Simulation summary

| Compound | Case | Theory | Remark | Energy of the initial state relative to the neutral dangling bond alone, H2 in the gas and an electron at the conduction edge of Si0.75Ge0.25 [eV] | Energy of the transition state relative to the neutral dangling bond alone, H2 in the gas and an electron at the conduction edge of Si0.75Ge0.25 [eV] |
|---|---|---|---|---|---|
| Si• with Ge, O and Si back bonds near the interface of HfO₂/SiO₂ on Si₀.₇₅Ge₀.₂₅(001) coherently strained to Si | 0.6 Å into the Si0.75Ge0.25 from interface 1, the upper (001) face of Si0.75Ge0.25 against SiO2, total charge -1, reaction: Si-H + H in a bond of the channel → bare Si + H2 | DFT (r2SCAN) | one path at one site in one model; the bonds that change differ from those named; only one step of a longer route, starting from an intermediate; the same calculation in HSE06 missed its lab check | -0.36 | 0.76 |